We ran Boltzmann equation in PET-MAD, on a structure that the potential relaxed and DFT didn't on KLiO4Se in R-3 (temperature: 300) and found that its phonon ⟨Γ/ω⟩ at 300 K (MLIP, BTE) is 11.9 %.
When gamma-BLiO2 is calculated with r²SCAN, averaged at 300 K, the avg. mh* is 1.85 mₑ.
We ran r2SCAN on Al2ZnZr in P4/mmm and found that its bulk resistivity at room temperature is 6.5 μΩ·cm.
We ran PBEsol, quasi-harmonic to first order on ScZr5Sn2 in I4/mmm and found that its PBEsol coefficient of linear thermal expansion (CLTE) at 300 K, averaged over the three axes is 9.3 ppm/K, its DFT-PBEsol average linear TEC in the range 300–1000 K is 9.8 ppm/K, its PBEsol Grüneisen parameter γ at 300 K is 1.48 and its PBEsol temperature derivative of pressure at constant volume at 300 K is 2.83 MPa/K.
We ran PBEsol on AsCsHgRu in P4/nmm and found that its electrical resistivity of a square nanowire 8 nm wide at 300 K is 40.2 μΩ·cm.
When Cs4F4HgTe in P3m1 is calculated with HSE06 with spin-orbit coupling, the HSE06+SOC band gap is 0.90 eV, the VBM spin splitting (HSE06) is 0.000 meV, the VBM Rashba splitting coefficient calculated with HSE06 is 0.00 eV Å, the HSE06 spin-splitting energy ΔE at the CBM is 32 meV, the αR (CBM, HSE06) is 1.09 eV Å and the fraction of the CBM spin texture along a single axis (HSE06) is 50 %.
When half-Heusler MgPtSn is calculated with PBEsol, the mean atomic volume is 20.6 Å³/atom.
We ran r2SCAN on CN2Ni in P63/mmc and found that its calculated smallest valence-to-conduction band separation at the same k-point is 1.97 eV.
When FPb3S3Tl in P3m1 is calculated with r²SCAN+rVV10, the ρ is 7.80 g cm⁻³ and the cohesive energy per atom is 3.67 eV atom⁻¹.
We ran r2SCAN on CO3Ra in R3m and found that its clamped-ion dielectric permittivity ε(∞) is 2.74, its lowest zone-center optical phonon frequency is 138 1/cm, its frequency of the highest optical mode at the Γ point (LO–TO splitting included) is 1514 1/cm and its average frequency ω_avg of the polar lattice vibrations is 153 1/cm.
We ran r²SCAN+rVV10 on LiCa2CuBi4 in P-4m2 and found that its ρ is 7.90 g cm⁻³, its E_hull (compound itself excluded from the hull) is 82 meV per atom, its cohesive energy per atom is 3.07 eV atom⁻¹ and its DOS(EF) is 0.42 per eV per atom.
When GaO2Rb in Cmce is calculated with r2SCAN, the mean atomic volume is 17.5 Å³/atom.